Task: estimate the r²SCAN+rVV10 result for Y₅Bi₃ (#193).
Answer: shear modulus G 35.8 GPa and tensile modulus 91 GPa

Q: What does DFT (r2SCAN) give for Ti₄SiAs₃ (#187)?
A: The volumetric mass density is 5.36 g cm⁻³, the energy relative to the most stable decomposition products is 94 meV atom⁻¹, the crystal binding energy relative to isolated atoms is 4.90 eV/atom and the DOS at EF is 0.56 per eV per atom.